near-interface oxygen vacancy in a-SiO₂/a-InGaZnO₄, structural model 2 (d_int = 3.2 Å (in a-InGaZnO₄, from interface #1)) was studied in TASK (remark: one site in one model; the glass itself may hold the carrier; the defect moves or rebonds away from this site; a lower state of another sort isn't counted; an unsure charge correction; a lower structure may be missing; the same calculation in HSE06 missed its lab check), where its (+2/0) charge transition level above the a-InGaZnO₄ VBM equals 2.14 eV.
interstitial oxygen near the interface between amorphous Al₂O₃ and the underlying amorphous InGaZnO₄ (1.5 Å into the amorphous InGaZnO4 from interface 2, bonded to 1 In + 2 O at charge +2, bonded to 1 Al + 1 Ga + 1 In + 1 Zn at charge -2) was studied in HISS (remark: one site in one model; a metastable level in HSE06; the glass itself may hold the carrier; its depth differs with its charge; the same calculation in HSE06 missed its lab check), where its (0/-1) charge transition level above the a-InGaZnO₄ VBM equals 2.66 eV.